Computed values

Task: estimate the DFT-PBEsol result for NiSc2La [P4/mmm, no. 123].
Answer: elastic stiffness coefficient c13 38.82 GPa, elastic stiffness coefficient c33 80.00 GPa, elastic stiffness coefficient c44 33.79 GPa, νH 0.284, isotropic aggregate VP 4.271 km s⁻¹ and S-wave velocity of the polycrystalline material 2.346 km s⁻¹

Task: estimate the DFT-PBEsol result for MnCo4Ge6 [I-42m].
Answer: elastic stiffness coefficient c13 98.46 GPa, elastic stiffness coefficient c33 259.3 GPa, elastic stiffness coefficient c44 84.03 GPa, largest atomic spin magnetic moment 3.974 μB, νH 0.284 and isotropic aggregate VP 5.681 km s⁻¹

Q: What does DFT-PBEsol give for Cu2Ni3Co [P3m1, no. 156]?
A: The elastic stiffness coefficient c13 is 116.5 GPa, the elastic stiffness coefficient c33 is 384.7 GPa, the elastic stiffness coefficient c44 is 74.21 GPa, the largest atomic spin magnetic moment is 1.709 μB, the νH is 0.309 and the isotropic aggregate VP is 5.939 km s⁻¹.

Q: What does DFT-PBEsol give for AuSn2Sb [R3m]?
A: The elastic stiffness coefficient c13 is 62.42 GPa, the elastic stiffness coefficient c33 is 90.74 GPa, the elastic stiffness coefficient c44 is 22.94 GPa, the νH is 0.399, the isotropic aggregate VP is 3.081 km s⁻¹ and the S-wave velocity of the polycrystalline material is 1.265 km s⁻¹.